At the RPBE-D3//r²SCAN+rVV10 level, F2 adsorbed on the α-cristobalite SiO2 (101) surface (4.9 single silanols nm⁻²) (undissociated, 0.61 molecules/nm²) (remark: the same calculation in r2SCAN+rVV10 missed its lab check; at best metastable, as a reacted form is lower in r2SCAN+rVV10) shows an E_ads (negative for stable adsorption) of -0.09 eV.

According to B2GP-PLYP-D3(BJ)//ωB97X-D3(BJ), ion-pair production in the gas phase (e + TaClBr → TaCl⁺ + Br⁻ + e) (remark: not checked against measurements; a ground state's spin is unsure) has a 0 K thermochemical threshold energy of 8.70 eV.

According to ωB97M-V/SMD//B3LYP-D4, TS2 for Si–N cleavage in Si(NH2)3-N(CH3)2 (SiCN cluster model) by F⁻ in water (3 further explicit waters, etchant at 1 mol/L, associative path; at this point: H transfer) has a bond order (Wiberg) of the Si–N linkage to the departing fragment of 0.50, a partial charge on the central Si from IAO population analysis of 1.73 e and an intrinsic atomic orbital (IAO) charge of the departing nitrogen of -0.60 e.

According to HSE06 on r²SCAN geometries, an In atom (bonded to 5 O; 2.68 Å from the defect) at interstitial H (charge +1; as a hydroxyl; nearest metals Zn at 2.4 Å, Zn at 2.4 Å, In at 2.7 Å, In at 2.7 Å and In at 2.7 Å) in low-density non-crystalline InGaZnO4 (mass density 5.24 g/cm³) (remark: such values missed their lab check, which had only other elements; a learned potential made the glass) has a C_Q (e²qQ/h) of ¹¹⁵In of 426 MHz.